Computed values

compound & symmetry & system & functional & remark & result \\
\hline
Ga3Sn2 & R-3m & - & MACE-MPA-0 (machine-learned potential) & - & mean atomic volume 23.3 Å^3/atom \\
Cu2InGaO4 & R-3m & - & CAM-B3LYP & - & mean atomic volume 12.4 Å^3/atom \\
tetragonal Pt5NiAu4 & P4/mmm & - & GGA-PBEsol & doubtful & n(589 nm) 2.002; imaginary part of the refractive index at 589 nm 4.228; n(193 nm) 1.740 \\
tetragonal Mg2BeZn2Te5 & I-4m2 & -1.6% uniaxial strain along [110] & GGA-PBEsol & - & strain energy 0.869 meV atom⁻¹; uniaxial tensile stress (negative in compression) -0.540 GPa \\
tetragonal CrNiAl2 & P4/mmm & - & r²SCAN & - & net magnetic moment μ 0.62 Bohr magnetons per atom \\
AlSiTe3 & C2/m & - & evGW0@PBEsol & - & theoretical bandgap 1.71 eV \\
Zr2SnTiTe8 & C2/m & +3% biaxial strain in the (001) plane & HSE06+D3(BJ) & - & DOS within ~0.4 eV of E_F 0.300 states/eV per atom \\
hexagonal SiHBr3 & P63 & at 8 GPa & PET-OMAD-S+D3(BJ) (machine-learned potential) & - & minimum optical phonon frequency ω_min at the Γ point (imaginary modes negative) 78.59 cm^-1 \\